DFT results

We ran ωB97M(2)//PBE0-D3(BJ) on the gas-phase reaction InH2Et → InH2 + Et (remark: not checked against measurements) and found that its bond dissociation enthalpy at 298 K is 251.4 kJ mol⁻¹.
We ran ωB97M-V//PBE0-D3(BJ) on the gas-phase reaction La(thd)3 → La(thd)2 + thd (thd: 2,2,6,6-tetramethyl-3,5-heptanedionato) (remark: not checked against measurements; the functionals disagree widely) and found that its bond dissociation enthalpy at 298 K is 522.4 kJ mol⁻¹, its free energy change ΔG for the reaction at 298 K, 1 bar is 455 kJ mol⁻¹, its free energy change ΔG for the reaction at 500 K, 1 bar is 405 kJ mol⁻¹ and its free energy change ΔG for the reaction at 700 K, 1 bar is 354 kJ mol⁻¹.
We ran ωB97M(2)//PBE0-D3(BJ) on the gas-phase reaction AlH2(OSiMe3) → AlH2 + OSiMe3 (remark: not checked against measurements) and found that its bond dissociation enthalpy at 298 K is 567.1 kJ mol⁻¹.
When the gas-phase reaction YCl2(NCO) → YCl2 + NCO is calculated with ωB97M-V//PBE0-D3(BJ) (remark: not checked against measurements), the bond dissociation enthalpy at 298 K is 516.2 kJ mol⁻¹, the free energy change ΔG for the reaction at 298 K, 1 bar is 470 kJ mol⁻¹, the free energy change ΔG for the reaction at 500 K, 1 bar is 437 kJ mol⁻¹ and the free energy change ΔG for the reaction at 700 K, 1 bar is 403 kJ mol⁻¹.
We ran ωB97M(2)//PBE0-D3(BJ) on the gas-phase reaction ReCp(CO)2(SMe2) → ReCp(CO)(SMe2) + CO (remark: not checked against measurements) and found that its bond dissociation enthalpy at 298 K is 277.4 kJ mol⁻¹.
When the gas-phase reaction Mo(EtCp)(CO)2(NO) → Mo(CO)2(NO) + EtCp is calculated with PBE0-D3(BJ) (remark: not checked against measurements), the bond dissociation enthalpy at 298 K is 479.2 kJ mol⁻¹ and the ΔrS(298 K, 1 bar) is 216 J/(mol K).
When the gas-phase reaction Pd(guan)2 → Pd(guan) + guan (guan: N,N'-diisopropyl-2-dimethylamidoguanidinato) is calculated with ωB97M(2)//PBE0-D3(BJ) (remark: not checked against measurements), the bond dissociation enthalpy at 298 K is 362.8 kJ mol⁻¹.
We ran ωB97M-V//PBE0-D3(BJ) on the gas-phase reaction WF5(NEtMe) → WF5 + NEtMe (remark: not checked against measurements; unsure, as CCSD(T) disagrees) and found that its bond dissociation enthalpy at 298 K is 285.3 kJ mol⁻¹, its free energy change ΔG for the reaction at 298 K, 1 bar is 224 kJ mol⁻¹, its free energy change ΔG for the reaction at 500 K, 1 bar is 183 kJ mol⁻¹ and its free energy change ΔG for the reaction at 700 K, 1 bar is 142 kJ mol⁻¹.